Computed values

crystal & space group & case & theory & remark & result \\
\hline
CsRbCaFI3 & Imm2 & - & PBEsol & - & lowest q = 0 optical phonon frequency ν_opt (minus sign if imaginary) 23.79 1/cm; ⟨ε_∞⟩ 3.202; orientationally averaged refractive index in the long-wavelength limit 1.789 \\
TaNbW2 & P2/m & - & SG4 & - & volume 16.5 Å^3/atom \\
Ba2ZnCuP2 & P-6m2 & - & HSE06 & - & computed electronic band gap 0.00 eV \\
MoRu3 & P63/mmc & - & PBEsol & - & electronic density of states near the Fermi level (within about 0.2 eV) 0.989 states/eV per atom \\
Hf2TaSn & Ama2 & - & PET-OMat-S (machine-learned potential) & - & shear modulus (VRH average) 32.00 GPa; Hill-averaged Young's modulus 88.15 GPa; frequency of the highest optical mode at Γ in the computed cell 203.6 1/cm; energy of mixing ΔE_mix (reference states: Hf3Sn and Ta3Sn, both in space group Pm-3n) 24.08 meV/atom; ν_H 0.378; v_L (polycrystal) 3.517 km s⁻¹ \\
CaTaGe & P4/nmm & - & PBEsol & - & electronic density of states near the Fermi level (within about 0.2 eV) 0.489 states/eV per atom; Drude plasma energy ħω_p averaged over directions 3.350 eV; unscreened plasma energy in the basal plane 4.029 eV; Drude ħω_p (c-axis component) 1.091 eV; ρ × λ (directional average) 22.07 10⁻¹⁶ Ω m²; ab-plane ρ × λ 16.21 10⁻¹⁶ Ω m² \\
BaMgIn2 & Fm-3m & - & PBEsol & - & ΔH_f -0.30 eV atom⁻¹ \\
Pb5Se4Te & C2/m & -0.75% uniaxial strain along [001] & HSE06 & without LO-TO splitting & highest-frequency Γ mode without LO–TO splitting 135 1/cm \\